DFT results

B2GP-PLYP-D3(BJ)//ωB97X-D3(BJ) predicts that the gas-phase dissociative electron attachment e⁻ + ZrCp(NMe2) → Zr(NMe2)⁻ + Cp (remark: not checked against measurements; spin-contaminated) has a thermochemical threshold E_th(0 K) of 4.24 eV. r²SCAN predicts that an O atom (bonded to 2 In, 1 Ga and 1 Zn; 3.28 Å from the defect) at interstitial H (charge -1; as a hydroxyl; nearest metals Zn at 2.6 Å, Zn at 2.7 Å, In at 2.7 Å, Ga at 3.1 Å and Ga at 3.3 Å) in amorphous InGaZnO4 (remark: such values missed their lab check; a learned potential made the glass; metals trap two of the electrons, and in HSE06 such forms are almost never as stable as charge +1; includes a lasting rearrangement of the glass; the sign means little, as η is near 1) has a C_Q(¹⁷O) of 3.15 MHz and a quadrupolar asymmetry of 0.98. r²SCAN+rVV10 gives a slab model of the orthorhombic Pca21 Hf0.5Zr0.5O2 (100) surface (free-standing, 6 cation layers) (polar axis c, Hf and Zr in alternate planes, with 1 HF taken up on each face per 26 Å² cell) (remark: not checked against measurements) an avg. F bond length (F CN = 2, positive polar face) of 2.11 angstrom, a mean net Bader charge of F coordinated to 2 metal atoms at the positive polar face of -0.75 e, an avg. O bond length (O CN = 2, positive polar face) of 1.99 angstrom, a mean net Bader charge of O coordinated to 2 metal atoms at the positive polar face of -1.23 e, an avg. O bond length (O CN = 3, positive polar face) of 2.14 angstrom and a mean net Bader charge of O coordinated to 3 metal atoms at the positive polar face of -1.34 e. r²SCAN with half a core hole gives an O atom (neighbours Zn at 2.00 Å (which has 4 O), Zn at 2.04 Å (4 O), Zn at 2.05 Å (4 O), In at 2.11 Å (4 O)) in a-InGaZnO (In:Ga:Zn = 4:2:3) (defect-free, quenched sample 4, 1 eV broadening, energy scale calibrated to ZnO's measured peak) (remark: not checked against measurements; a learned potential made the glass) an oxygen K-edge photoabsorption cross section at peak 1 of 2 of 0.66 Mb and a cross section at the 2nd of 2 maxima in the O K-edge NEXAFS of 1.31 Mb. a mean-field microkinetic model on r²SCAN+rVV10//rev-vdW-DF2 (worse than guessing on published processes) gives the thermal ALD recipe for Ir on Ir(111) (Ir(Me-amd)(CO)2 pulse, purge, (CH3)3CNH2 pulse, purge) (doses: 10 Pa for 2 s then 100 Pa for 10 s, with 5 s purges, Me-amd: N,N'-dimethylacetamidinate) (remark: this model missed its lab check; the model has no sink for the precursor's carbon, so any that stays limits growth; no growth of Ir, with solid C favoured; that may be false, as this functional puts deposition too far uphill; not yet steady) a net growth per cycle of iridium at a deposition temperature of 100 °C of 0.0073 atoms/nm² and a net growth per cycle of iridium at a deposition temperature of 200 °C of 0.13 atoms/nm². r²SCAN+rVV10 predicts that planar-constrained hexagonal h-AlN with 16.7% of the cations replaced by Y (clamped to the wurtzite phase's (0001) plane at -1% biaxial strain, one quasi-random Al40Y8N48 cell) (remark: the same calculation in HSE06 missed its lab check) has a theoretical bandgap energy (counting any defect levels) of 2.76 eV. optB88-vdW//rev-vdW-DF2 predicts that the reaction Ru(dmbd)(CO)3* → Ru(CH3C(CH)C(CH2)CH3)(CO)3* + H* on Ru(10-11) (dmbd: 2,3-dimethylbutadiene) (remark: the same calculation in rev-vdW-DF2 missed its lab check; it probably has a faster way to split) has a forward barrier E_a,fwd, referenced to the adsorbed reactant of 0.36 eV and a TS energy vs. gas-phase reactant of -3.80 eV. HSE06 on r²SCAN geometries predicts that an In atom (bonded to 5 O; 3.45 Å from the defect) at an O vacancy holding one H (charge +1; as H on metal; the missing O was bonded to 1 In, 1 Ga and 1 Zn; nearest metals Ga at 2.0 Å, Zn at 2.3 Å, In at 2.7 Å, Zn at 3.3 Å and Zn at 3.5 Å) in a-InGaZnO (In:Ga:Zn = 1:3:6) (remark: such values missed their lab check, which had only other elements; a learned potential made the glass; includes a lasting rearrangement of the glass) has a ¹¹⁵In nuclear quadrupole coupling constant (C_Q) of 244 MHz. r²SCAN+rVV10 gives Ce-doped tetragonal Hf0.5Zr0.5O2 (P42/nmc) with 12.5% of the cation sites substituted (clamped to the polar phase's (111) plane at -2% biaxial strain, in its own lowest orientation, one quasi-random Hf14Zr14Ce4O64 cell) (remark: the tetragonal cell is distorted, and is tetragonal only on average) a mean Z* of Ce of 5.41 e, a mean Z* of Hf of 5.30 e, a mean Z* of Zr of 5.43 e and a mean Z* of O of -2.69 e. CCSD(T)//ωB97X-D3(BJ) gives the dissociative attachment process e + CFCl2I → Cl⁻ + CFClI in the gas phase (remark: not checked against measurements) a thermochemical threshold E_th(0 K) of -0.39 eV. scalar-relativistic ωB97M-V gives an isolated O⁰–Fe⁰ atom pair (lowest electronic state found, spin-unrestricted) (remark: unlike r2SCAN's) a net number of unpaired electrons at 0.45 Å of 0.00, a net number of unpaired electrons at 0.5 Å of 0.00, a net number of unpaired electrons at 0.7 Å of 0.00, a net number of unpaired electrons at 0.8 Å of 0.00 and a net number of unpaired electrons at 1.1 Å of 0.00. LAK on r²SCAN geometries predicts that an O atom (bonded to 2 In and 1 Ga; 3.56 Å from the defect) at an O vacancy (charge +2; the missing O was bonded to 2 In and 1 Ga; nearest metals In at 2.2 Å, In at 2.4 Å, Ga at 2.8 Å, Ga at 3.1 Å and Ga at 3.4 Å) in amorphous ternary oxide containing indium and gallium in a mole ratio of 1 to 1 (remark: such values missed their lab check; a learned potential made the glass; includes a lasting rearrangement of the glass) has a C_Q(¹⁷O) of 4.77 MHz.